| Crystal | Symmetry | Case | Functional | Vacuum work function [eV] |
|---|---|---|---|---|
| Li2CuGe2 | #166 | (01-15)-oriented surface | DFT-r2SCAN | 3.76 |
| ZrPdAs | #59 | (111)-oriented surface | DFT-r2SCAN | 3.71 |
| Sc2Ta3Ge4 | #14 | (011)-oriented surface | DFT-r2SCAN | 4.21 |
| dinickel boride | #140 | (332)-oriented surface, without spin polarization | RPBE | 4.86 |
| Th3ScN | #221 | (111)-oriented surface | DFT-r2SCAN | 3.53 |
| epsilon-Ag3Sn | Pmmn | (001) surface | DFT-r2SCAN | 4.35 |
| BaPt3Au2 | #191 | (21-30)-oriented surface | DFT-r2SCAN | 3.73 |
| Hf3Ta2Ge3 | P63/mcm | (0001) surface | DFT-PBEsol | 3.79 |